First-principles data

* TS3, aqueous H2O2 attack on the Hf-O bond of Hf(OH)2F-OHf(OH)3 (HfO2 cluster), O-O bond of H2O2 retained, 3 further explicit waters, etchant at 1 mol/L, a path on which the metal first binds the new group; at this point: H transfer: ωB97M-V/SMD//B3LYP-D4 Hf-O Wiberg bond order (bond to the leaving group) 0.47, IAO charge on the central Hf atom 1.80 e, IAO atomic charge on the departing O atom -0.82 e
* TS3, aqueous H2O2 attack on the Hf-O bond of Hf(OH)F2-OHf(OH)3 (HfO2 cluster), O-O bond of H2O2 retained, 3 further explicit waters, etchant at 1 mol/L, a path on which the metal first binds the new group; at this point: Hf-O breaks: ωB97M-V/SMD//B3LYP-D4 Hf-O Wiberg bond order (bond to the leaving group) 0.07, IAO charge on the central Hf atom 1.83 e, IAO atomic charge on the departing O atom -0.84 e